DFT-r2SCAN predicts that rhombohedral Al2MgS4 (R-3m, No. 166) has a bulk elastic modulus of 31 GPa.
DFT-r2SCAN gives trigonal Ta2Cd4O9 (P-3c1, No. 165) a bulk elastic modulus of 152 GPa.
DFT-r2SCAN gives zinc-blende GeC (F-43m, No. 216) a bulk elastic modulus of 190 GPa.
DFT-r2SCAN gives CuAg24Sn7 (Imm2) a bulk elastic modulus of 91 GPa.
r2SCAN+rVV10 predicts that trigonal Zn4CdTe5 (P3m1, No. 156) has a bulk elastic modulus of 49 GPa.
DFT-r2SCAN predicts that trigonal AgPt8 (P-31m, No. 162) has a bulk elastic modulus of 250 GPa.
DFT-r2SCAN predicts that tetragonal Pt4Pd4Nb (I4/mmm, No. 139) has a bulk elastic modulus of 228 GPa.
DFT-r2SCAN predicts that monoclinic In2Mg3S6 (C2/m, No. 12) has a bulk elastic modulus of 62 GPa.
DFT-r2SCAN gives tetragonal Ga2Co5Mn (P4/mmm, No. 123) a bulk elastic modulus of 188 GPa.
r2SCAN+rVV10 gives monoclinic LaAsO4 (P21/c, No. 14) a bulk elastic modulus of 118 GPa.
DFT-r2SCAN gives Zr2Ta3Si4 (Pnma) a bulk elastic modulus of 189 GPa.
r2SCAN+rVV10 gives Ba3Nb2S7 (I4/mmm) a bulk elastic modulus of 77 GPa.
r2SCAN+D4 predicts that trigonal HgSbP (P3m1, No. 156) has a bulk elastic modulus of 22 GPa.
DFT-r2SCAN gives orthorhombic TaY3O7 (C2221, No. 20) (no spin) a bulk elastic modulus of 148 GPa.
DFT-r2SCAN predicts that hexagonal Cu3Pt2Sm (P6/mmm, No. 191) has a bulk elastic modulus of 152 GPa.
r2SCAN+rVV10 predicts that tetragonal Ga4GeSb2Te (I-42m, No. 121) has a bulk elastic modulus of 55 GPa.
DFT-r2SCAN gives Ti11Se4 (C2/m) a bulk elastic modulus of 123 GPa.
DFT-r2SCAN predicts that orthorhombic Ga2PdTm (Cmcm, No. 63) has a bulk elastic modulus of 113 GPa.
DFT-r2SCAN predicts that trigonal Mg2Sc6O (P-3m1, No. 164) has a bulk elastic modulus of 64 GPa.
DFT-r2SCAN predicts that hexagonal Zn3Cu2Sr (P6/mmm, No. 191) has a bulk elastic modulus of 75 GPa.
DFT-r2SCAN predicts that monoclinic V3TmO9 (C2/c, No. 15) has a bulk elastic modulus of 30 GPa.
DFT-r2SCAN predicts that TiNb5C6 (C2/m) has a bulk elastic modulus of 304 GPa.
DFT-r2SCAN gives hexagonal Zr4BiTe3 (P-6m2, No. 187) a bulk elastic modulus of 96 GPa.
DFT-r2SCAN predicts that Ho2WO6 (P2/c) has a bulk elastic modulus of 175 GPa.
In experiments on ZnKF3 (Pm-3m), the bulk modulus is 79.97 GPa (perovskite, 295 K, adiabatic, ultrasonic pulse). DFT-r2SCAN predicts that perovskite ZnKF3 (Pm-3m, No. 221) has a bulk elastic modulus of 85 GPa.
DFT-r2SCAN gives Ta2BeSi (P21/m) a bulk elastic modulus of 215 GPa.
r2SCAN+U gives triclinic MnCu7Sr16O28 (P1, No. 1) a bulk elastic modulus of 105 GPa.
DFT-r2SCAN gives cubic OsReV2 (Fm-3m, No. 225) a bulk elastic modulus of 301 GPa.
r2SCAN+U gives monoclinic V3Ti3Cr2Li4O16 (Cm, No. 8) a bulk elastic modulus of 157 GPa.
DFT-r2SCAN gives Ba3O2Br (P21/m) a bulk elastic modulus of 22 GPa.
r2SCAN+rVV10 gives tetragonal Al2SbP (P-4m2, No. 115) a bulk elastic modulus of 71 GPa.
DFT-r2SCAN predicts that monoclinic Nb3YO9 (C2/c, No. 15) has a bulk elastic modulus of 21 GPa.